First-principles data

formula, space group, system, theory, vacuum work function [eV]
NbPt2, Immm, "(010) surface, d_slab = 4.0 Å", GGA-PBE, 5.21